First-principles data

r2SCAN meta-GGA gives the YTa2O5N (110) surface in P21, #4 (remark: may be polar) a surface energy of 1.3 J/m².
Boltzmann equation in PET-OMat, on a structure that the potential relaxed and DFT didn't gives Cr2MoO6 in P42/mnm, #136 (temperature: 300) a mean lattice thermal conductivity at 300 K by the Boltzmann equation in a learned potential of 26.38 W/(m K), a lattice thermal conductivity in its best direction at 300 K by the Boltzmann equation in a learned potential of 31.20 W/(m K), a lattice thermal conductivity in its worst direction at 300 K by the Boltzmann equation in a learned potential of 23.97 W/(m K), a ratio of the best direction's lattice thermal conductivity to the worst's at 300 K by the Boltzmann equation in a learned potential of 1.30, a mean lattice thermal conductivity with one isotope of each element at 300 K by the Boltzmann equation in a learned potential of 27.08 W/(m K) and a mean width of the phonons, as a share of their frequency, at 300 K by the Boltzmann equation in a learned potential of 0.97 %.
HSE06+D3 predicts that Al2CS in P-3m1, #164 (temperature: 300) has a lattice thermal conductivity along c at 300 K by the Boltzmann equation in HSE06 of 5.80 W/(m K).
DFT (PBEsol) predicts that Nb5Be2Si in I4/mcm, #140 has a density of 7.20 g/cm³, an energy above competing phases of 48 meV/atom and a states at Fermi level of 0.75 per eV per atom.
HSE06 hybrid DFT gives Na3LiPd2C8 in Pm, #6 an electronic permittivity of 4.12, a lowest optical vibration at Γ of -59 cm⁻¹ and a highest vibration at Γ, with the longitudinal shift of 2057 cm⁻¹.
r2SCAN meta-GGA gives Be2PH in Cmcm, #63 a volume of 12 Å³ per atom.
r2SCAN+rVV10 gives Ga5Al3Se12 in R3m, #160 a net moment of 0.0 μB per atom.
r2SCAN meta-GGA gives the (121) surface of TaMo3 in Immm a work function of 3.9 eV.